r²SCAN gives the SrP₇(0 0 1) surface [No. 14] (top layer P, then Sr, from the bulk band edges) an EA of 3.26 eV. r²SCAN predicts that the (110) surface of LiSr2Al(CN2)4 [C2/c] (ending in N over LiSrC, from the bulk band edges) has an EA of 1.10 eV. HSE gives the MnInGaF₆(0001) surface [No. 149] (top layer a half layer of In, then 3 F, from the bulk band edges) an EA of 2.07 eV. HSE predicts that the (120) surface of YBO2Te [Cmc21] (ending in Te (out of YTe) over O, B, Y (out of YTe) and O, from the bulk band edges) has an EA of 3.50 eV. HSE gives the (11-2) surface of LaGaTiO5 [C2/c] (ending in O over O and O, from the bulk band edges) an EA of 2.70 eV. HSE predicts that the TaVO₄(0 0 1) surface [No. 14] (top layer 2 O, then TaV, from the bulk band edges) has an EA of 3.80 eV. r²SCAN+rVV10 gives the ordered Hg₀.₅Cd₀.₅S(1 0 0) surface [No. 31] (top layer HgCdS₂, then HgCdS₂, from the bulk band edges) an EA of 5.16 eV. HSE gives the (0 1 1) surface of Y(SO₄)(OH) [No. 14] (top layer O (out of SO), then O (out of YO), a half layer of H, Y (out of YO), 2 O, S (out of SO) and 2 O, from the bulk band edges) an EA of 0.94 eV. HSE gives the (100) surface of Sr3P4 [Fdd2] (ending in P over P and 3 Sr, from the bulk band edges) an EA of 2.37 eV. HSE predicts that the (001) surface of Na2Cu2ZrS4 [C2/m] (ending in Na over S, from the bulk band edges) has an EA of 2.40 eV. HSE gives the chalcopyrite AgGaSe₂(1 1 0) surface (top layer Se, then AgGa, from the bulk band edges) an EA of 4.63 eV. HSE gives the Cu₂ZnSnS₄(1 1 0) surface [No. 82] (top layer S, then CuZn, from the bulk band edges) an EA of 5.11 eV.